DFT results

(010) Ac2SiO4Te surface (space group Pbcm); r2SCAN+rVV10; ionization potential (semilocal DFT): 5.05 eV; EA (semi-local DFT): 1.97 eV
scandium chromite (space group Pnma); r2SCAN+U; bulk modulus B0: 217 GPa